* Co3Ni2Si10 (#12), +3% uniaxial strain along [010]: MACE-MPA-0 (machine-learned potential) energy relative to the unstrained cell 6.767 meV/atom, uniaxial stress, positive in tension 5.512 GPa
* ordered In0.75Ga0.25Se0.5S0.5 (#156): PET-OMat-S+D3(BJ) (machine-learned potential) lowest optical phonon at the zone centre (negative if imaginary) 18.38 cm⁻¹
* WGeSiO6 (P2): DFT-PBE mean distance from the W site to its 4 nearest neighbours 1.790 Å
* ordered Hf0.5Zr0.5SeTe0.75S0.25, free-standing 2D crystal: DFT-PBEsol calculated band gap 0.0 eV
* Zr2CB (P4/mmm), on the lattice of Zr2CN: DFT (LDA) density of states within about 0.2 eV of the Fermi level 0.314 states/eV per atom, mean Fermi velocity 7.402 10⁵ m/s
* TiSSe, sheet: rSCAN (remark: doubtful) work function 5.6 eV
* NbWAl10 (P312): LAK (remark: doubtful) density of states within about 0.4 eV of the Fermi level 0.254 states/eV per atom
* Hf2Se6Sn (#164): GW (G₀W₀@PBEsol) calculated band gap 0.9 eV